First-principles data

Cd2HgS3 [Cm], selenium dopant on a sulfur site (site 2 of 6), substituted fraction x = 1/18 by HSE06 (remark: doubtful: it includes the strain energy of another functional's geometry) => substitution energy 0.0 eV
diniobium carbide [P-3m1] by PBEsol => density of states within about 0.2 eV of the Fermi level 0.482 states/eV per atom, mean Fermi velocity 2.758 10⁵ m/s
Al3NP2 [P3m1], neutral P-on-Al antisite (site 1 of 6), 48-atom cell by TM => computed gap between filled and empty levels 0.000 eV
HfTiMoNi [F-43m], (110) surface, 6.6 Å thick by HISS (remark: doubtful: it includes the strain energy of another functional's geometry) => surface energy 2.5 J/m2
SrSn2Te3 [P-3m1], (11-20) surface, 9.0 Å thick by PBEsol => surface energy 0.4 J/m2
AlBiO4 [Cmmm], neutral aluminum vacancy, pure-element reservoirs, 24-atom supercell by PBEsol+D3(BJ) (remark: doubtful: it includes the strain energy of another functional's geometry) => defect formation energy 12.9 eV
Rb3NiF7 [P4/mbm], S substituting for F (6-fold site), 1 in 28 by r2SCAN+rVV10 => net spin moment of the cell 1 μB, largest spin moment on one atom 1.346 μB
NaScGe2O6 [C2/c], (001) surface, 8.0 Å film by BEEF-vdW (remark: doubtful: it includes the strain energy of another functional's geometry) => surface energy 1.1 J/m2
Ti2PtAl3 [P6_3/mmc], (10-10) surface, 4.5 Å thick by PBEsol+DMFT => largest lasting moment of a d shell in the paramagnet 0.561 μB, largest instantaneous moment of a d shell 1.712 μB, mass enhancement of the quasiparticles 1.424
CaIrO4 [P21/c], Os substituting for Ir, 1 in 4 by PET-OMat-S (machine-learned potential) => substitution energy -1.7 eV
Hf5ZrRu6 [Cmmm], (010) surface, 6.8 Å thick by HSE06 (remark: doubtful) => density of states within about 0.2 eV of the Fermi level 0.479 states/eV per atom
Hf2TiSe2Te4 [C2/m] by LDA => computed band gap 0.0 eV
Ti2ZnSn [I4/mmm], Ta substituting for Ti, 1 in 18 by TM (remark: doubtful: it includes the strain energy of another functional's geometry) => substitution energy 0.7 eV
VHfTaC3 [I4mm], (110) surface, 4.4 Å film by HSE03 (remark: doubtful: it includes the strain energy of another functional's geometry) => surface energy 1.7 J/m2
AgGaSeSO8 [Cm] by r2SCAN (remark: doubtful: the cell is unstable against strain in DFT) => bulk modulus 53 GPa
ScCo4Al8 [I4/mmm], neutral aluminum antisite on the cobalt site, pure-element reservoirs, 26-atom supercell by PBEsol (remark: doubtful: it relaxed to a cell whose proportions differ from the given one's by over 8%) => defect formation energy 1.1 eV
CoCuSn2 [P-3m1] by PBEsol => energy of formation -0.1 eV/atom
BaAg2SiSe2Te2 [Fmm2] by r2SCAN => volume 29 Å³/atom
Pd13Sn2 [P-1] by PBEsol => bulk modulus 192 GPa
PtAg15 [P-6m2], neutral Ag vacancy (site 1 of 5), 32-atom cell, Ag-rich by PET-MAD-S 1.6 (machine-learned potential) => defect formation energy 0.8 eV
chromium oxide trifluoride [P4_1], neutral fluorine vacancy (site 2 of 3), supercell of 40 atoms by HLE16 => net spin moment of the cell 9 μB, largest spin moment on one atom 2.790 μB
Au3Sb2 [P2_1/c], silver dopant on a gold site (6-fold site), substituted fraction x = 1/18 by HSE06 => density of states within about 0.4 eV of the Fermi level 0.311 states/eV per atom
In4Al2NP5 [Pm], tin dopant on a phosphorus site (site 4 of 5), substituted fraction x = 1/10 by vdW-DF-cx (remark: doubtful: it includes the strain energy of another functional's geometry) => substitution energy 1.9 eV
SnGe11 [C222], neutral germanium vacancy (site 4 of 5), Sn-rich environment, 24 atoms per supercell by r2SCAN => defect formation energy 2.6 eV
TaNb3C2 [Pmn21], (100) surface, 9.2 Å film by r2SCAN+rVV10 => surface energy 3.6 J/m2
L12 Pt3Ag [Pm-3m], iron dopant on a platinum site, substituted fraction x = 1/24 by PBEsol => density of states within about 0.4 eV of the Fermi level 0.864 states/eV per atom, spin polarisation near the Fermi level -1.66 %, net spin moment of the cell 3.893 μB, largest spin moment on one atom 3.188 μB
HfZr2CoNi2Al3 [Amm2] by vdW-DF3-opt2 => computed band gap 0.0 eV
Mg2Sc2Ir4B [I4/mmm], Sn substituting for Mg, 1 in 8 by PBEsol => density of states within about 0.4 eV of the Fermi level 0.305 states/eV per atom
TiGeSi2O8 [Pm], gallium dopant on a germanium site, substituted fraction x = 1/4 by LDA => computed widest gap near the Fermi level 1.289 eV, computed gap between filled and empty levels 0.000 eV
YSc3Ni4 [R-3m], neutral yttrium vacancy, supercell of 32 atoms by HSE06 => density of states within about 0.4 eV of the Fermi level 0.519 states/eV per atom
Mg3BN3 [P4/mmm] by LDA => computed widest gap near the Fermi level 0.270 eV, computed gap between filled and empty levels 0.270 eV
ScTiO [P4/nmm] by HSE12+SOC => density of states within about 0.4 eV of the Fermi level 0.484 states/eV per atom